Simulation summary

willemite-II Si<sub>3</sub>N<sub>4</sub> was studied in PET-OMat-S (machine-learned potential), where its energy relative to the P63/m structure equals 95.34 meV/atom.